Formula & Symmetry & Functional & Bulk modulus [GPa] \\
\hline
TaMo2WN4 & Amm2 & DFT (PBEsol) & 376 \\
rhombohedral GaInO$_{6}$SnSr & R3 & MACE-MPA-0 (machine-learned potential) & 125 \\
ScCdGaAl & Pmmm & HSE06 hybrid DFT & 80 \\
rhombohedral C$_{3}$Ge$_{8}$Si$_{5}$ & R3m & PET-OMAD-S (machine-learned potential) & 95 \\